formula	symmetry	system	method	remark	result
BN	F-43m	interstitial N, charge 0, D2 but nearly D2d symmetry	r2SCAN	-	N-N bond distance at the defect site 1.268 Å; total spin magnetic moment 1 Bohr magnetons
2H-AlN	-	N–Zr defect pair (N_i–Zr_Al), defect charge +1, near-Cs geometry, strictly C1	PBEsol at r2SCAN's lattice	the structure changed as it relaxed	N-N bond distance at the defect site 1.356 Å